According to r2SCAN, a vacancy of Zn next to interstitial H in zinc-blende ZnSe [F-43m] (charge -1, atom: Se with 3 Zn at 2.39 to 2.40 Å, 2.3 Å from the defect) has a Bader charge of Se (ground state) of -0.76 e and a change in the Bader charge of Se (from the perfect crystal) of 0.04 e.